Calculated properties

lead aluminate (space group Ama2) / HSE06 hybrid DFT / theoretical energy band gap 5.3 eV
ordered InAs0.5P0.5 (space group P-4m2) / G0W0 with spin-orbit coupling / theoretical energy band gap 0.8 eV
ordered Mg0.5Cd0.25Zn0.25Se (space group I-42m) / TASK / theoretical energy band gap 3.4 eV
NaInS2 (space group R-3m) / HSE06+D3 / theoretical energy band gap 2.9 eV; vs measured: band gap = 2.3 eV